SrPd₂As₂ (space group I4/mmm), (100) surface plane, 4.4 Å thick film | PBE+rVV10L | density of states within about 0.2 eV of the Fermi level: 0.447 states/eV per atom
Na₂TaNbO₆ (space group Fm3̄m) | r2SCAN | formation energy: -2.84 eV per atom
AlTaO₄ (aluminum tantalate) (space group I4₁md), Sn-on-Al substitution, 1 of 6 replaced | PBE | substitution energy: 5.13 eV
B1 magnesium sulfide, (001) surface plane, 10.4 Å thick film | PBE | mean distance to the nearest neighbour: 2.564 Å | distance between the film's outermost nuclei: 8.001 Å | shortest distance between two atoms: 2.512 Å
InSb₃Te₆, Cl-on-Te substitution (site 5 of 6) in a sheet, 1 of 12 replaced | PBEsol | lattice constant a: 4.219 Å | lattice constant b: 7.313 Å | height between the outermost atoms: 7.401 Å | mean distance from the doped site to its 3 nearest neighbours: 2.901 Å | change in area per atom: -0.226 %
La₂O₂Bi₂SeS₃, two-dimensional crystal | PBE | mean distance to the nearest neighbour: 2.559 Å | height between the outermost atoms: 11.53 Å | lattice constant a: 4.046 Å | mean distance from S to its nearest neighbour: 2.760 Å | mean distance from Se to its nearest neighbour: 2.641 Å
Ga₂AlAs₃ (space group Pm) | PBEsol | density: 4.763 g/cm³ | mean distance to the nearest neighbour: 2.452 Å | lattice constant a: 6.938 Å | lattice constant b: 4.006 Å | lattice constant c: 9.812 Å | β of the conventional cell: 90.00 °
MgZnCl₄ (space group C2/m) | PET-OMat-S+D3(BJ) (machine-learned potential) | lowest optical phonon at the zone centre (negative if imaginary): 55.00 cm⁻¹
Cd3Hg3Se5Te (space group P3m1), neutral Se vacancy (site 5 of 5), 36-atom cell | PW91 | net spin moment of the cell: 0.000 μB | largest spin moment on one atom: 0.000 μB
zinc blende aluminum antimonide, (110) surface plane, 6.6 Å thick film | r2SCAN | mean distance to the nearest neighbour: 2.666 Å | distance between the film's outermost nuclei: 4.870 Å | shortest distance between two atoms: 2.653 Å
MgZnO₂ (space group R3̄m), (101̄0) surface plane, 5.3 Å thick film | HSE06@PBE | ionization energy: 6.23 eV
berndtite (tin disulfide) (space group P3̄m1), two-dimensional crystal, 1-layer | LDA | electron affinity: 5.53 eV; vs expt.: SnS2 (P-3m1): electron affinity = 4.16 eV (single crystal, 300 K, slight surface contamination, possible band bending, XPS and IPES)
CrO₃ (chromium trioxide) (space group Ama2), vanadium-on-Cr substitution, 12.5% V doping | PBE+D3(BJ) | net spin moment of the cell: 1.003 μB | largest spin moment on one atom: 0.533 μB
TiNbO₄ (space group Cmmm) | LDA | density of states within about 0.2 eV of the Fermi level: 0.574 states/eV per atom
Sb₂SSeTe (space group R3m), neutral Se vacancy defect, 35 atoms per supercell, pure elements as reference | PBE+D3(BJ) | formation energy: 1.77 eV
CoCuAl₂ (space group Cmmm), Ni-on-Cu substitution (next to 6 Al and 4 Co), 1 of 9 replaced | PET-OMat-S (machine-learned potential) | substitution energy: -0.69 eV